We ran TPSS on cubic KAlZr2O6 (Fm-3m, no. 225) and found that its mean density of states in a window of roughly ±0.2 eV centred on EF is 0.464 states/eV per atom.